According to optB86b-vdW, a stack of 7 WS2 monolayers arranged as AbA BcB CaC AbA BcB CaC AbA (sites lettered from the bottom, anions in capitals) (remark: not checked against measurements) has a site-averaged electrostatic potential difference φ_2 − φ_1 (layers indexed bottom to top) of -49.6 mV, a site-averaged electrostatic potential difference φ_3 − φ_2 (layers indexed bottom to top) of -57.5 mV, a site-averaged electrostatic potential difference φ_4 − φ_3 (layers indexed bottom to top) of -57.7 mV, a site-averaged electrostatic potential difference φ_5 − φ_4 (layers indexed bottom to top) of -57.7 mV, a site-averaged electrostatic potential difference φ_6 − φ_5 (layers indexed bottom to top) of -57.7 mV and a site-averaged electrostatic potential difference φ_7 − φ_6 (layers indexed bottom to top) of -64.2 mV.
According to RPBE//rev-vdW-DF2, the surface reaction CH3NC(CH3)O* + O* ⟶ CH3NC(CH2)O* + OH* on the Ru(10-11) slab (remark: not checked against measurements) has a reaction energy at infinite separation of the adsorbed species of 0.47 eV.
According to ωB97M-V//PBE0-D3(BJ) in PySCF, the gas-phase reaction GeCpCl3 → GeCl3 + Cp (remark: not checked against measurements) has a DH_298 (bond dissociation enthalpy) of 258.7 kJ/mol.
According to LAK on r²SCAN geometries, an O atom (bonded to 1 In, 1 Ga and 1 Zn at 1.85 to 2.08 Å) in a-InGaZnO4 at a low density of 5.53 g/cm³ (defect-free, quenched sample 4) (remark: such values missed their lab check; a learned potential made the glass) has a ¹⁷O quadrupolar coupling constant C_Q of 3.41 MHz.
At the r²SCAN+rVV10 level, a free-standing (101) slab of tetragonal (P42/nmc) HfO2 with 5 cation layers (indexed on a 3.6 × 3.6 × 5.2 Å cell, with 1 HF taken up on each face per 45 Å² cell) (remark: not checked against measurements) shows an average cation Bader charge in cation layer 1 from the surface (averaged over both surfaces) of 2.67 e, an average cation Bader charge in cation layer 2 from the surface (averaged over both surfaces) of 2.68 e and an average cation Bader charge in cation layer 3 from the surface (averaged over both surfaces) of 2.68 e.
According to CCSD(T)//PBE0-D3(BJ), the gas-phase reaction Hf(NHiPr)(NMe2)3 → Hf(NH2)(NMe2)3 + propene (remark: not checked against measurements) has an enthalpy of activation at 298 K (one step) of 288.5 kJ/mol.
According to DFT (r2SCAN), an In atom (bonded to 5 O; 3.03 Å from the defect) at interstitial H (charge -1; as a hydroxyl; nearest metals Zn at 2.4 Å, Ga at 2.5 Å, In at 2.5 Å, In at 3.0 Å and Ga at 3.2 Å) in amorphous 2:2:1 indium-gallium-zinc oxide (remark: such values missed their lab check, which had only other elements; a learned potential made the glass; it may ionize in a larger cell; metals trap two of the electrons, and in HSE06 such forms are almost never as stable as charge +1; the sign means little, as η is near 1) has a ¹¹⁵In nuclear quadrupole coupling constant (C_Q) of 118 MHz and an asymmetry parameter η of the electric field gradient tensor of 0.99.
According to BEEF-vdW on rev-vdW-DF2 geometries, an ordered monolayer of the thiol C4H10S (R-SH → RS* + ½ H2, R = butyl) on clean rhodium (111) surface (4.02 molecules per nm², 1 per cell) (remark: this kind of calculation missed its lab check; such changes were mostly too negative) has a work function shift ΔΦ on coating of -1.44 eV.
According to DFT (PBEsol), Pt(111)/m-HfO2(010)/Pt(111) stack with an interstitial O (1.9 Å from the electrode's outer plane at interface 1, 9.4×10¹³ per cm²) (remark: one site in one model; only its sign was checked against measurements) has a ΔΦ_e, positive for increasing effective work function of 0.20 eV.
At the CCSD(T)//ωB97X-D3(BJ) level, the gas-phase dissociative ionization e⁻ + ZnEtBr → ZnEt + Br⁺ + 2 e⁻ (remark: not checked against measurements) shows a thermochemical threshold E_th(0 K) of 15.81 eV.
According to HSE06 on r²SCAN geometries, an O atom (bonded to 3 In at 2.09 to 2.15 Å) (the lower in coupling of 2 such) in non-crystalline In2O3 (defect-free, quenched sample 2) (remark: such values missed their lab check; a learned potential made the glass) has a ¹⁷O quadrupolar coupling constant C_Q of 4.01 MHz.
According to ωB97M-V//PBE0-D3(BJ), the gas-phase reaction SiH(NMe2)3 + H2O → SiH(NMe2)2(OH) + HNMe2 (remark: not checked against measurements; the barrier from the reactants' complex may be much higher) has a single-step enthalpy barrier at 298 K from separated reactants of 66.8 kJ/mol, a ΔG‡ (298 K, 1 bar), one step, relative to separated reactants of 115 kJ/mol, a ΔG‡ (500 K, 1 bar), one step, relative to separated reactants of 148 kJ/mol and a ΔG‡ (700 K, 1 bar), one step, relative to separated reactants of 180 kJ/mol.